Simulation summary

formula	case	functional	remark	shortest Al(adsorbate)-O(surface) bond length [angstrom]	largest Δr(Al–C) upon adsorption [angstrom]
AlMe3 adsorbed on α-cristobalite SiO2(101) with 2.4 OSiMe3 and 2.4 OH per nm²	coverage 0.61 per nm², intact	r²SCAN+rVV10	distant slab atoms move, so it may depend on the cell's size; one of several forms of this termination	2.01	0.033